{"compound": "Mg-doped, O-deficient tetragonal ZrO2 (P42/nmc) with Mg on 3.12% of cation sites and compensating vacancies on 1.56% of O sites", "system": "0% biaxial strain relative to the polar phase's (001) plane, lowest-energy orientation for this phase, one Zr31MgO63 SQS cell", "method": "DFT-LDA", "remark": "the same calculation in r2SCAN+rVV10 missed its lab check", "ε_r^S (static, mean)": 44.8, "clamped out-of-plane static dielectric constant with the c axis lying in the film plane": 57.2, "smallest principal component of the clamped static dielectric tensor": 20.3, "intermediate principal value of the clamped static dielectric tensor": 54.6, "highest principal component of the static clamped-strain permittivity": 59.6}
{"compound": "the reaction CH3CHCHC* → CH3CCHC* + H* on Ru(10-15)", "method": "harmonic transition-state theory on optB88-vdW//rev-vdW-DF2", "remark": "the same calculation in rev-vdW-DF2 missed its lab check on barriers", "log10 of the forward rate constant in s⁻¹ at 200 °C": 10.6, "log10 of the forward rate constant in s⁻¹ at 300 °C": 11.0, "log10 of the forward rate constant in s⁻¹ at 400 °C": 11.3, "log10 of the reverse rate constant in s⁻¹ at 300 °C, per site at unit coverages": 7.0}
{"compound": "the reaction MoH((CH3)3CN)2Cl* → Mo((CH3)3CN)2Cl* + H* on Mo(110)", "method": "harmonic transition-state theory on optB88-vdW//rev-vdW-DF2", "remark": "the same calculation in rev-vdW-DF2 missed its lab check on barriers; a ligand is bound by another atom than usual", "log10 of the forward rate constant in s⁻¹ at 200 °C": 7.7, "log10 of the forward rate constant in s⁻¹ at 300 °C": 8.7, "log10 of the forward rate constant in s⁻¹ at 400 °C": 9.3}
{"compound": "monoclinic (P21/c) ZrO2 with Nb on 12.5% of the cation sites and compensating vacancies on 3.12% of the cation sites", "system": "stress-free, one quasi-random Zr27Nb4O64 cell", "method": "r2SCAN+rVV10", "ε_r^S (static, mean)": 21.0, "smallest principal component of the clamped static dielectric tensor": 17.1, "intermediate principal value of the clamped static dielectric tensor": 22.0, "highest principal component of the static clamped-strain permittivity": 23.8}
{"compound": "a-InGaZnO (In:Ga:Zn = 2:3:1)", "system": "In atom (neighbours O at 2.07, 2.09, 2.09, 2.16 and 2.32 Å; nearest metal Ga at 3.11 Å; 2.13 Å from the defect) at an O vacancy (charge +1; the missing O was bonded to 1 In and 2 Ga; nearest metals Ga at 1.7 Å, In at 2.1 Å, Ga at 2.6 Å, Ga at 2.6 Å and Ga at 3.4 Å)", "method": "LAK on r2SCAN geometries", "remark": "not checked against measurements; a learned potential made the glass; the isotropic part lacks core polarization; this form is never the stable one in HSE06", "isotropic hyperfine interaction with the indium-115 nucleus [MHz]": 259, "weakest principal hyperfine coupling to the indium-115 nucleus [MHz]": 237, "¹¹⁵In HFCC (intermediate-magnitude principal component) [MHz]": 238, "principal ¹¹⁵In hyperfine coupling constant of greatest magnitude [MHz]": 303}
{"compound": "wurtzite GaN", "space_group": "P63mc", "system": "Pt on Ga's site, net spin 2 μB at charge -1 and 1 μB at charge -2", "method": "HSE06 hybrid DFT", "remark": "such values missed their lab check", "emission bandwidth at 0 K for hole capture by a center of charge -2 [eV]": 0.34}
{"compound": "gaseous SbBr⁺", "system": "doublet, cation of: antimony monobromide", "method": "ωB97X-D3(BJ)", "Hirshfeld atomic charge of Sb [e]": 0.84, "Hirshfeld atomic charge of Br [e]": 0.16, "integrated spin density on the Sb atom (Hirshfeld partitioning)": 0.88, "integrated spin density on the Br atom (Hirshfeld partitioning)": 0.12}
{"compound": "amorphous HfO2 surface with an OH density of 6.7 nm⁻²", "system": "reaction MoCl5 → MoCl4* + Cl* at a full inhibitor layer of aniline (bound by aniline + OH* → C6H6N* + H2O; 4.2 per nm²), 1.19 nm² periodic slab model", "method": "optB88-vdW//r2SCAN+rVV10", "remark": "not checked against measurements; an unconfirmed saddle; one patch of a glass that a learned potential made; the adsorbed precursor is ionized, so this holds only at about one per cell", "surface reaction barrier starting from the adsorbed state [eV]": 1.94}
{"compound": "gaseous MoF2Cl3", "system": "name: trichlorodifluoromolybdenum", "method": "ωB97X-D3(BJ)", "lowest spin population on an individual chlorine atom from Hirshfeld analysis": 0.07, "highest Hirshfeld atomic spin density on any Cl atom": 0.08}
{"compound": "β-Si3N4", "space_group": "P63/m", "system": "vacancy of N, on the N site with 3 Si neighbours at a mean 1.73 Å, net spin 0 μB at charge +3 and 1 μB at charge +2", "method": "DD-r2SCAN", "remark": "one charge is never the lowest (negative U); such barriers missed their lab check, and real ones can be far lower", "Marcus-theory energy barrier to electron capture, initial charge +3 [eV]": 1.59, "classical hole-capture energy barrier from the crossing of the configuration-coordinate curves, initial charge +2 [eV]": 0.01, "E_b (Marcus), hole capture, q = +2 [eV]": 0.01}
{"compound": "gaseous TeI", "system": "name: tellurium monoiodide", "method": "CCSD(T)//ωB97X-D3(BJ)", "remark": "not checked against measurements", "vertical ionisation energy (VIE) [eV]": 8.35, "adiabatic ionization energy [eV]": 8.39, "adiabatic electron affinity (AEA) [eV]": 2.37}
{"compound": "atomic carbon incorporated interstitially just below the Al-terminated (001) facet of θ-CuAl2", "system": "C in its lowest-energy position at depths up to 2.15 Å, 1.4 atoms nm⁻²", "method": "RPBE on rescaled rev-vdW-DF2 geometries", "remark": "the same calculation in rev-vdW-DF2 missed its lab check on pure metals", "carbon absorption energy from CH4 gas with release of 2 H2 to the gas phase (positive = endothermic) [eV]": 3.01, "energy with respect to surface-adsorbed C [eV]": 0.61}
{"compound": "H–Si(110) (every top-layer Si singly H-terminated)", "system": "(dimethylamino)trimethylsilane adsorbed, 1.25 nm² periodic slab model", "method": "transition-state theory on optB88-vdW//r2SCAN+rVV10", "remark": "not checked against measurements", "common logarithm of k_des in s⁻¹ for the molecularly adsorbed species leaving intact at 150 °C": 10.9, "common logarithm of k_des in s⁻¹ for the molecularly adsorbed species leaving intact at 250 °C": 12.0, "common logarithm of k_des in s⁻¹ for the molecularly adsorbed species leaving intact at 350 °C": 12.8}
{"compound": "dissociation of adsorbed SiH2CH3 into adsorbed CH3 and adsorbed SiH2 on the Ru/Si-terminated (110) surface of CsCl-type RuSi", "method": "RPBE//rev-vdW-DF2", "remark": "not checked against measurements", "reaction energy at infinite separation of the adsorbed species [eV]": 1.07}
{"compound": "interstitial Cu atom in a-SiOₓ (x = 1.75)", "system": "average of the lowest-energy sites of the cells", "method": "r2SCAN+rVV10 on r2SCAN geometries", "remark": "not checked against measurements; the glass is a bond-switching model; charge or spin leaves the guest in some cells; inside a band", "(2+/1+) CTL above the VBM [eV]": -0.71}
{"compound": "low quartz (silica)", "system": "F interstitial paired with the H interstitial, overall spin moment 1 μB when the defect charge is -1, 0 μB when it is -2", "method": "HISS", "remark": "one charge is never the lowest (negative U); the pair isn't bound at some charges; this method missed its lab check", "(1-/2-) CTL above the VBM [eV]": 6.09, "(1-/2-) CTL below the CBM [eV]": 2.88}